Compound, Symmetry, Theory, Result
Ti₂GaN, #194, r2SCAN meta-GGA, average on-site harmonic force constant for titanium 246 N/m; average on-site harmonic force constant for gallium 101 N/m; average on-site harmonic force constant for nitrogen 261 N/m
4H-niobium diselenide, -, r²SCAN+rVV10, average on-site harmonic force constant for niobium 242 N/m; average on-site harmonic force constant for selenium 145 N/m
divanadium carbide, #60, r2SCAN meta-GGA, average on-site harmonic force constant for vanadium 261 N/m; average on-site harmonic force constant for carbon 302 N/m
Mn₃Cr₂Si₃O₁₂ garnet, -, r²SCAN+U, average on-site harmonic force constant for manganese 106 N/m; average on-site harmonic force constant for chromium 409 N/m; average on-site harmonic force constant for silicon 686 N/m; average on-site harmonic force constant for oxygen 290 N/m
Pd(AsF₆)₂, #2, r²SCAN+rVV10, average on-site harmonic force constant for palladium 322 N/m; average on-site harmonic force constant for arsenic 806 N/m; average on-site harmonic force constant for fluorine 197 N/m
lanthanum oxysulfide, #194, r2SCAN meta-GGA, average on-site harmonic force constant for lanthanum 184 N/m; average on-site harmonic force constant for oxygen 120 N/m; average on-site harmonic force constant for sulfur 84 N/m
Na₂MnCl₄, #55, r²SCAN+U, average on-site harmonic force constant for sodium 30 N/m; average on-site harmonic force constant for manganese 84 N/m; average on-site harmonic force constant for chlorine 55 N/m
K2PbP4O12, I-4, r2SCAN meta-GGA, average on-site harmonic force constant for potassium 33 N/m; average on-site harmonic force constant for lead 93 N/m; average on-site harmonic force constant for phosphorus 1015 N/m; average on-site harmonic force constant for oxygen 369 N/m